ordered BeTe$_{0.5}$Se$_{0.5}$ (No. 122) was studied in DFT (r2SCAN), where its ΔH$_{f}$ equals -0.67 eV/atom.
a Pt$_{3}$Co electrode on SiO$_{2}$ was studied in DFT (r2SCAN) (remark: a learned potential made the glass), where its effective work function (EWF) equals 5.08 eV, its metal work function after separation from the dielectric equals 5.37 eV and its unrelaxed work of adhesion equals 0.373 J/m2.
Within r2SCAN+rVV10, P6/mmm LaGa2(0001) on Pm-3m YMg(110), fit 2 is found to have a work of separation W$_{sep}$ of 2.51 J/m2, a shortest distance across the interface of 2.80 Å and a contact potential difference V$_{CPD}$ of 0.529 eV.
Fm-3m NaF(100) on Pnnm CaCl2(010), fit 2 was studied in r2SCAN+rVV10 with HSE06 band edges, where its VBM of NaF relative to CaCl$_{2}$ equals -1.81 eV and its CBM of NaF relative to CaCl$_{2}$ equals -0.0168 eV.
Within DD-r2SCANH with spin-orbit coupling, LiCuMg3S4 (R3m) is found to have a DD-r2SCANH minimum direct gap minus fundamental gap of 0.30 eV.
Within r2SCAN+rVV10, hexagonal Si$_{3}$N$_{4}$(10$\bar{1}$0) covered by hexagonal BN(0001) is found to have a work of separation W$_{sep}$ of 0.556 J/m2, a shortest distance across the interface of 2.00 Å and a dipole potential step across the interface of -1.70 eV.
Within r2SCAN+rVV10 with HSE06 band edges, a film of cubic GaSb(111)A on hexagonal SrCuAs(0001), lattice match 2 is found to have a VBM of GaSb relative to SrCuAs of -0.340 eV and a CBM of GaSb relative to SrCuAs of -0.250 eV.
La$_{0.8}$Al$_{0.2}$O$_{1.5}$ in contact with 4H-SiC was studied in r2SCAN with hybrid band edges (remark: a learned potential made the glass; this method failed a lab check: barrier for electrons), where its electron tunneling barrier equals 0.526 eV.
Within r2SCAN+rVV10, orthorhombic CaAg(010) covered by cubic Pt(111) is found to have a work of separation W$_{sep}$ of 3.10 J/m2, a shortest distance across the interface of 2.73 Å and a contact potential difference V$_{CPD}$ of 3.05 eV.
Within r2SCAN+rVV10 with HSE06 band edges, a film of tetragonal GeO$_{2}$(110) on tetragonal MgH$_{2}$(110), lattice match 2 is found to have a VBM of GeO$_{2}$ relative to MgH$_{2}$ of -0.157 eV and a CBM of GeO$_{2}$ relative to MgH$_{2}$ of -1.29 eV.
the InAs/Al$_{0.125}$Ga$_{0.875}$As$_{0.0625}$Sb$_{0.9375}$ heterojunction grown on InP(001) was studied in HSE06 + SOC, where its CBM of Al$_{0.125}$Ga$_{0.875}$As$_{0.0625}$Sb$_{0.9375}$ relative to InAs equals 1.03 eV, its VBM of InAs relative to Al$_{0.125}$Ga$_{0.875}$As$_{0.0625}$Sb$_{0.9375}$ equals -0.583 eV, its calculated E$_{g}$(InAs) equals 0.319 eV and its calculated E$_{g}$(Al$_{0.125}$Ga$_{0.875}$As$_{0.0625}$Sb$_{0.9375}$) equals 0.760 eV.
Within DFT (r2SCAN), ScZrCo$_{2}$ (No. 225) is found to have a density of 6.60 g/cm3, a formation energy with respect to competing phases of -8 meV/atom, a cohesion energy of 5.12 eV/atom and a DOS at the Fermi level of 0.41 per eV per atom.
Within r2SCAN+rVV10 with HSE06 band edges, an orthorhombic SrRuO$_{3}$(100)/cubic K$_{2}$Te(110) Schottky contact (remark: this method failed a lab check: a barrier's change between two metals on one substrate) is found to have a φ$_{Bn}$ of 1.39 eV and a φ$_{Bp}$ of 1.39 eV.
Within r2SCAN+rVV10, Fm-3m Th(100) on Amm2 BaTiO3(100) (remark: this method failed a lab check: work of separation) is found to have a work of separation W$_{sep}$ of 2.49 J/m2.
tetragonal HfSiO$_{4}$(101) covered by cubic Ir(100) was studied in r2SCAN+rVV10, where its shortest distance across the interface equals 2.17 Å and its dipole potential step across the interface equals 1.75 eV.
Within r2SCAN+rVV10 with HSE06 band edges, a film of hexagonal BN(0001) on rhombohedral Ca$_{2}$PI(10$\bar{1}$4), lattice match 2 is found to have a VBM of BN relative to Ca$_{2}$PI of -2.53 eV and a CBM of BN relative to Ca$_{2}$PI of 0.664 eV.